DFT results

With SCAN, we obtain for W3TaB4 [Amm2] a density of states within about 0.2 eV of the Fermi energy of 0.322 states/eV per atom. With r2SCAN, we obtain for Pb$_{2}$ZnGe$_{2}$O$_{7}$ [P$\bar{4}$2$_{1}$m] (external pressure of 6 GPa) a lattice constant a of 8.041 Å, a c-axis lattice parameter of 5.290 Å, a ρ of 7.157 g/cm³, a mean nearest-neighbor separation of 1.851 Å, a shortest bond length from O to its first coordination sphere of 1.717 Å and a longest O–neighbour distance in the first coordination sphere of 1.930 Å. With r²SCAN+rVV10, we obtain for Hf$_{2}$NbSe$_{2}$Te$_{4}$ [P3m1] a density of states within about 0.2 eV of the Fermi energy of 0.374 states/eV per atom. With r²SCAN+rVV10, we obtain for PbBiAsO5 [P-1] (remark: doubtful: it includes the strain energy of another functional's geometry) an enthalpy of formation of -1.5 eV/atom. Calculations on CuBS2 [P21] with PBEsol yield an incompressibility of 73 GPa. Calculations on Hf3NbN4 [C2/c] with PBEsol yield an enthalpy of formation of -1.8 eV/atom. Calculations on Sn$_{3}$Ti$_{3}$CoSeS [P$\bar{6}$] with r2SCAN yield a ρ of 6.589 g/cm³, a mean nearest-neighbor separation of 2.559 Å, a lattice constant a of 6.906 Å, a c-axis lattice parameter of 4.086 Å and a mean bond length between the Sn site and its 11 nearest neighbours of 3.029 Å. With HSE06, we obtain for Ba$_{2}$LaAcO$_{4}$I$_{2}$ [Pm] (ordered Amm2 structure with 53% unlike-atom pairs) a volume of 27 Å³/atom. With PBEsol, we obtain for La$_{4}$SbS$_{7}$ [P$\bar{4}$m2] a density of states within about 0.4 eV of the Fermi energy of 0.214 states/eV per atom. With PBEsol, we obtain for InAsS$_{3}$Se [P1] a volume of 26 Å³/atom. With PBEsol+DMFT, we obtain for FeCo2Rh [I-4m2] a calculated band gap E$_{g}$ of 0.0 eV. Calculations on C$_{10}$H$_{18}$Br$_{2}$N$_{4}$S$_{2}$Sn [P$\bar{1}$] (-2.4% uniaxial deformation along [010]) with rVV10 (remark: doubtful: the cells may differ in a second way, such as a distortion that only some of them made, so their differences needn't come from the stated change) yield an average electron effective mass of 2.60 m_0.